Compound; Symmetry; Theory; ΔE relative to P4/mmm [meV atom⁻¹]
Ba₂O₆TiZr; #225; BLYP; -8.58